Computed values

[r2SCAN+D3(BJ)] TaMoN in Cm, (010) surface, 7.3 Å film: work function Φ = 3.85 eV
[vdW-DF-C09] Pd1 Zn2 Zr2(101) surface in P4/mbm, 10.0 Å film: work function Φ = 3.21 eV
[BEEF-vdW] In1 Pd2(110) surface in C2/m, 14.7 Å film: work function Φ = 4.55 eV
[HSE] Au1 Hf2 Pt1, (001) film, about 13 Å thick (on the ordered crystal's own axes), with Ti for the outermost Hf (remark: doubtful): work function Φ = 3.73 eV
[BEEF-vdW] Ag7In3 in C2/m, (100) surface, 21.9 Å film: work function Φ = 4.29 eV
[HSE] Cu1 Nb5(110) surface in P4/mmm, 9.3 Å film: work function Φ = 4.53 eV
[HSEsol] Mg4Pt2InAl in P-6m2, (11-20) surface, 9.0 Å film: work function Φ = 4.23 eV
[GGA-PBEsol] Au3Cu, (0001) film, about 12 Å thick ({0001} on the underlying hexagonal axes), with Zn for the outermost Au: work function Φ = 4.66 eV
[r2SCAN+SOC] Mg3RuPd2Sn3 in P-62m, (10-10) surface, 13.1 Å film: work function Φ = 4.35 eV
[MVS] body-centered tetragonal Ga(110) surface, 6.0 Å film (remark: doubtful: the run may have ended in a false, metastable or unconverged electronic or spin state): work function Φ = 4.74 eV [observed: Ga (Cmce): work function = 4.32 eV (polycrystal, photoelectric effect)]
[r2SCAN+rVV10] S3 Se3 Ti1 Zr2, Ta_Zr center (next to 3 S and 3 Se) in a sheet, 1 in 6: work function Φ = 5.42 eV
[r²SCAN] Pd4 Sn1 Y2(10-11) surface in R-3m, 3.9 Å film: work function Φ = 3.93 eV
[r²SCAN] ordered Ba2.5Ca0.5Mg2(101) surface in P4/mmm, 4.2 Å film: work function Φ = 2.62 eV
[r²SCAN] LaYAgAl in P4mm, (110) surface, 5.0 Å film: work function Φ = 2.97 eV
[HSE] TaPd3 in P63/mmc, (0001) surface, 11.5 Å film: work function Φ = 4.71 eV
[r2SCAN+SOC] N4 Ta1 Zr4(001) surface in I4/m, 6.9 Å film: work function Φ = 2.99 eV